crystal, system, method, remark, result
reaction Ru(PhEt)(chd)* → Ru(PhEt)* + chd* on Ru(0001) precovered with 5.0 H per nm², "1.59 nm² cell, PhEt: ethylbenzene, chd: 1,3-cyclohexadiene", r²SCAN+rVV10//rev-vdW-DF2, "the same calculation in rev-vdW-DF2 missed its lab check on clean surfaces' barriers; the search may have missed a lower arrangement of the layer; no saddle, and the path may rise further", "energy barrier of the proposed pathway from the adsorbed reactant 3.14 eV; barrier along the proposed path, relative to the gas-phase reactant 0.83 eV"
the reaction SiH3F* → SiH2F* + H* on Si-terminated Mo3Si(110), -, RPBE//rev-vdW-DF2, no saddle was found on the path; the top lies below the separated reactants or products, "energy barrier of the proposed pathway from the adsorbed reactant 0.21 eV; barrier along the proposed path, relative to the gas-phase reactant -0.78 eV"
breakdown of Zn(C2H5)2* into Zn(C2H5)* and C2H5* on an Mo(110) surface carrying a preadsorbed F layer of 10.7 atoms per nm², 1.12 nm² cell, RPBE//rev-vdW-DF2, "the layer rearranges into a higher form than its reference, and a lower one may exist; an adsorbed state may be short-lived; the layer has a lower arrangement that the search missed; no saddle, as the path falls straight to the products", energy barrier of the proposed pathway from the adsorbed reactant 0.21 eV
surface step SiH3OC(CF3)(CHC(CF3)(O))* → SiH2OC(CF3)(CHC(CF3)(O))* + H* on the Rh(211) surface, -, rev-vdW-DF2, this method missed its lab check; a much lower path may exist; it probably has a faster way to split; no saddle was found on the path; further bonds break past the saddle, "energy barrier of the proposed pathway from the adsorbed reactant 2.03 eV; barrier along the proposed path, relative to the gas-phase reactant -0.38 eV"